Simulation summary

Compound & Space group & System & Theory & Remark & Magnetization M [μ_B/atom] \\
\hline
tetragonal CaAuMnSi$_2$ & I$\bar{4}$m2, No. 119 & - & PBEsol & - & 0.62 \\
VNi2 & Cmcm & - & TASK & - & 0.22 \\
CdCoS2 & P-4m2 & - & rev-vdW-DF2 & not the ground state; doubtful: it relaxed to a cell whose proportions differ from the given one's by over 8% & 0.75 \\
rhombohedral CoPtF$_6$ & R$\bar{3}$, No. 148 & +1.6% biaxial strain in (10$\bar{1}$0), no Poisson relaxation & PBEsol & - & 0.38 \\
tetragonal Sr$_2$Fe$_2$OSe$_2$F$_2$ & I4/mmm, No. 139 & - & rVV10 & - & 0.84 \\
cubic MnCo$_3$Se$_4$ & P$\bar{4}$3m, No. 215 & - & LDA & - & 0.10 \\
hexagonal GdCuO$_2$ & P6$_3$/mmc, No. 194 & at p = 4.5 GPa & r2SCAN & - & 1.75 \\
BeMn4Se2Te3 & Cm & on the lattice of BeCd4Se2Te3 & r2SCAN & - & 2.00 \\